DFT results

With MACE-MPA-0 (machine-learned potential), we obtain for YB6 (space group Pm-3m) an atomic volume of 9.9 Å³ per atom.

Calculations on bromine on the selenium site (site 1 of 2) in Sc8C3Se4O (space group R-3m, rhombohedral) (site fraction 1/8) with DFT (PBEsol) yield an electronic DOS in a window of about ±0.4 eV centered on the Fermi energy of 0.313 states/eV per atom.

With HSE06 hybrid DFT, we obtain for the (001) surface of ZnVO3 (space group Pnma) (10.1 Å film) an ionization potential of 6.21 eV.

With revM06, we obtain for Hg substituting for Cd in stannite Cu2CdGeSe4 (space group I-42m) (1 in 5) a theoretical largest eigenvalue gap in the neighborhood of the Fermi level of 2.611 eV and a theoretical gap between the highest occupied and lowest unoccupied levels of 2.611 eV. In experiments on undoped Cu2CdGeSe4 (α, stannite type, I-42m), the band gap is 1.29 eV.